First-principles data

ωB97M-V//ωB97X-D3(BJ) run on gas-phase dissociation NbCl5(NHMe2)⁻ → NbCl4(NHMe2)⁻ + Cl (remark: not checked against measurements; far from the other functionals) finished: fragmentation energy at 0 K = 3.53 eV